[r2SCAN meta-GGA] cubic diamond (C), Si_C–N_C pair, q = 0, point group Cs: mean distance from N to 2 C neighbours (for the defect's N) = 1.437 Å, net spin moment = 1 μB